Calculated properties

LaCrO4F [C2/m] by HSE06 -> calculated smallest direct band-gap energy Eg,dir 4.12 eV, calculated band gap in the presence of spin-orbit coupling 3.94 eV
tetragonal francium thallium iron oxide (Fr2TlFeO4) [No. 82] by r2SCAN -> ⟨μ_spin(Fe)⟩ including induced moments 4.9 μ_B
RuZn2Ga [P21/m] by r2SCAN -> shear modulus 54.9 GPa, Young's modulus E 146 GPa, negative ratio of transverse to axial strain 0.33, D_calc 9.06 g/cc, bulk modulus 141 GPa, elastic anisotropy (universal index) 2.8
tetragonal Sr-Pt-Ag-Ga compound Sr2Pt4AgGa3 [No. 115] by r2SCAN -> interband imaginary permittivity ε″ at 3 eV 9.4, interband imaginary permittivity ε″ at 5 eV 4.5
orthorhombic cesium nickel palladium fluoride (CsNiPdF5) [No. 74] by r2SCAN+U -> splitting between the top valence band and the next same-spin band 0.85 eV
monoclinic strontium copper fluoride (SrCu2F6) [No. 12] by r2SCAN+U -> magnetization M 0.00 μ_B/atom
monoclinic scandium molybdenum tin carbide (Sc4Mo2Sn3C3) [No. 15] by r2SCAN -> D(EF) with spin-orbit interaction 0.23 per eV per atom
orthorhombic titanium niobium vanadium boride (Ti2Nb2VB6) [No. 65] by r2SCAN -> bulk modulus B0 255 GPa
rhombohedral Ac2At2Sn [No. 166] by r2SCAN+rVV10 -> electric field gradient Vzz at Ac 3.09 ×10²¹ V/m², ηQ(Ac) 0.00, electric field gradient Vzz at Sn 0.75 ×10²¹ V/m², ηQ(Sn) 0.00, electric field gradient Vzz at At -1.52 ×10²¹ V/m², ηQ(At) 0.00
monoclinic Al2O7Te2 [No. 15] by r2SCAN + spin-orbit coupling -> VB spin splitting 0.00 meV, VB spin-splitting coefficient α 0.00 eV Å, CB spin splitting 0.00 meV, spin-splitting parameter α of the conduction band 0.00 eV Å
hexagonal rubidium manganese hydride (RbMnH3) [No. 194] by r2SCAN -> magnetization M 0.00 μ_B/atom
rhombohedral Pt-Au compound Pt3Au2 [No. 166] by r2SCAN -> D(EF) with spin-orbit interaction 0.95 per eV per atom
BaYbSi4N7 [P63mc] by r2SCAN shifted to the HSE06 gap -> refractive index for 589 nm light polarised normal to the c axis 2.06, refractive index along the c axis at 589 nm 2.05
monoclinic indium aluminum arsenide (InAl2As3) [No. 9] by r2SCAN+rVV10 -> shear modulus 38.7 GPa, Young's modulus E 98.4 GPa, negative ratio of transverse to axial strain 0.27, D_calc 4.48 g/cc, bulk modulus 71.4 GPa, elastic anisotropy (universal index) 0.59
rhombohedral Mg-Ni-Pd compound Mg4NiPd3 [No. 166] by r2SCAN -> heat of formation -0.55 eV per atom
monoclinic lead manganese oxide (PbMnO3) [No. 15] by r2SCAN+U -> E above hull 91 meV atom⁻¹, D_calc 8.72 g/cc, energy of formation including the spin-orbit interaction -1.539 eV per atom
monoclinic lithium iron chloride (LiFe3Cl8) [No. 12] by r2SCAN+U+rVV10 -> magnetization M 0.00 μ_B/atom
monoclinic La-Ag-Zn compound La8Ag2Zn [No. 12] by r2SCAN -> real part of the dielectric constant at a wavelength of 633 nm -13, imaginary dielectric function ε2(633 nm) 22
Y4GeAs2Se [P2/m] by r2SCAN -> heat of formation -1.72 eV per atom
tetragonal Y-Pd-In compound YPd2In2 [No. 129] by r2SCAN -> interband imaginary permittivity ε″ at 0.5 eV 95, interband imaginary permittivity ε″ at 0.75 eV 49, interband imaginary permittivity ε″ at 1 eV 36, interband imaginary permittivity ε″ at 1.25 eV 27, interband imaginary permittivity ε″ at 1.5 eV 19, interband imaginary permittivity ε″ at 2 eV 8.8
tetragonal Hf-Zr-Al compound HfZr6Al [No. 123] by r2SCAN -> second-order elastic constant C11 165 GPa, second-order elastic constant C12 51.2 GPa, second-order elastic constant C13 77.2 GPa, second-order elastic constant C33 118 GPa, second-order elastic constant C44 61.7 GPa, second-order elastic constant C66 21.1 GPa
Sr3Fe2ScO9 [P-3m1] by HSE06 -> calculated energy gap for one spin direction 2.28 eV
Zn3Mn2Ta4O16 [P1] by HSE06 -> calculated smallest direct band-gap energy Eg,dir 3.22 eV, calculated band gap in the presence of spin-orbit coupling 3.15 eV
hexagonal Ta-Mn-Al compound Ta2MnAl3 [No. 194] by r2SCAN -> PDOS(EF) of tantalum 5d orbitals per eV per atom of Ta 0.63, PDOS(EF) of manganese 3d orbitals per eV per atom of Mn 0.86, PDOS(EF) of aluminum 3p orbitals per eV per atom of Al 0.13